When a film of crystalline V3Al on ZrO2, with 7 O/nm² at the interface is calculated with r2SCAN with HSE06 band edges (remark: a learned potential made the glass; doubtful), the hole barrier is 3.958 eV.
When epitaxial Y2O3 deposited on Si(111) is calculated with r2SCAN with HSE06 band edges (remark: this method failed its lab check), the hole barrier is 3.07 eV and the photoemission threshold is 2.43 eV.
When amorphous Ti0.9Sc0.1O1.95 on 4H-SiC is calculated with r2SCAN with hybrid band edges (remark: a learned potential made the glass), the hole barrier is 2.088 eV.
When a film of Cr3V on ZrO2 is calculated with r2SCAN with HSE06 band edges (remark: a learned potential made the glass; doubtful), the hole barrier is 3.947 eV.
We ran r2SCAN with HSE06 band edges on a film of crystalline HfWC2 on Al2O3, with 2 O/nm² at the interface (remark: a learned potential made the glass; doubtful) and found that its hole barrier is 3.444 eV.
When Be0.7Hf0.3O1.3 deposited on 4H-SiC is calculated with r2SCAN with hybrid band edges (remark: a learned potential made the glass), the hole barrier is 2.67 eV.
We ran r2SCAN with HSE06 band edges on a film of crystalline WN on HfSiO4 (remark: a learned potential made the glass; doubtful) and found that its hole barrier is 4.215 eV.
When RuZr on amorphous HfO2 is calculated with r2SCAN with HSE06 band edges (remark: a learned potential made the glass; doubtful), the hole barrier is 4.21 eV.
When a film of crystalline Hf3W on Al2O3, with 4.5 O/nm² at the interface is calculated with r2SCAN with HSE06 band edges (remark: a learned potential made the glass; doubtful), the hole barrier is 5.28 eV.
We ran r2SCAN with HSE06 band edges on a film of crystalline Hf3AlN4 on ZrO2, with 2 O/nm² at the interface (remark: a learned potential made the glass; doubtful) and found that its hole barrier is 4.377 eV.
When crystalline TiVC2 on amorphous Al2O3 with 4.5 O/nm² between them is calculated with r2SCAN with HSE06 band edges (remark: a learned potential made the glass; doubtful), the hole barrier is 4.285 eV.
When amorphous Ti0.9Be0.1O1.9 on GaN is calculated with r2SCAN with hybrid band edges (remark: a learned potential made the glass), the hole barrier is 0.962 eV.
When crystalline HfTaN2 on amorphous ZrO2 is calculated with r2SCAN with HSE06 band edges (remark: a learned potential made the glass; doubtful), the hole barrier is 3.782 eV.
When crystalline MoTiN2 on amorphous HfSiO4 with 2 O/nm² between them is calculated with r2SCAN with HSE06 band edges (remark: a learned potential made the glass; doubtful), the hole barrier is 4.002 eV.
When a film of crystalline TaWN2 on HfSiO4 is calculated with r2SCAN with HSE06 band edges (remark: a learned potential made the glass; doubtful), the hole barrier is 3.996 eV.
We ran r2SCAN with HSE06 band edges on crystalline TaZr on amorphous ZrO2 with 2 O/nm² between them (remark: a learned potential made the glass; doubtful) and found that its hole barrier is 4.166 eV.